elementary step CCCHCHCO* + * → CHCHCC* + CO* on Ir(100) / rev-vdW-DF2 (remark: this method missed its lab check) / forward barrier Ea,fwd, referenced to the adsorbed reactant: 0.36 eV